r2SCAN+rVV10 predicts that the band of the skeletal bend at N bonded to two C and Si (mixed with the skeletal bend at Si bonded to two C, N and O; rock of CH3 bonded to C; one mode per cell) at the reacting site after the step O-H* + SiMe3(NEt2) → O-SiMe2(NEt2)* + CH4 on hydroxylated α-cristobalite SiO2(101) (single silanols, 4.9 OH/nm²) (slab model with a cell area of 1.6 nm²) (remark: not checked against measurements; the product may have lower forms) has an infrared intensity (per cell, field normal to the surface) of 36 km/mol.
rev-vdW-DF2 gives the band of the Ge-H stretch of GeH bonded to Ge and two Si (one mode per cell) at the reacting site after the step Ge2H6(g) → Ge2H5* + H* (at the two atoms of one dimer (bare Ge and bare Ge)) on Si(001)-2×1 surface without adsorbates (slab model with a cell area of 2.4 nm²) (remark: not checked against measurements; the product may have lower forms) an infrared intensity (per cell, field normal to the surface) of 15 km/mol.